Calculated properties

HSE06 run on Cd3MgS3Se in Pm, I replacing S (IS) (site 3 of 3), 1 of 12 replaced finished: substitution energy E_sub = 1.89 eV
PET-MAD-S 1.6 (machine-learned potential) run on 2H-NbS2, Ge replacing Nb (GeNb), 1 of 8 replaced (remark: doubtful: it includes the strain energy of another functional's geometry) finished: substitution energy E_sub = 4.25 eV
r2SCAN run on InCu2Ni in P4/mmm, Cd replacing In (CdIn), 1 of 8 replaced finished: substitution energy E_sub = 0.34 eV
SevenNet-0 (machine-learned potential) run on In3Se4 in R-3m, Na substituting for In (6-fold site), 1 in 12 (remark: doubtful: it includes the strain energy of another functional's geometry) finished: substitution energy E_sub = -1.13 eV
r²SCAN+rVV10 run on alpha-GeSe in Pnma, Sn substituting for Se, 1 in 16 finished: substitution energy E_sub = 2.08 eV
PBEsol run on Y3ScO6 in R-3, Ni substituting for Sc (site 1 of 2), 1 in 4 (remark: doubtful) finished: substitution energy E_sub = 7.64 eV
PBEsol run on V3Ti3W2Si8 in Pmm2, Mo replacing W (Mo_W) (next to 6 Si, 2 Ti and 4 W), 1 of 4 replaced finished: substitution energy E_sub = -0.36 eV
LDA run on In6AlP5Sb2 in P1, As substituting for Sb (site 1 of 2), 1 in 4 (remark: doubtful: it includes the strain energy of another functional's geometry) finished: substitution energy E_sub = -0.39 eV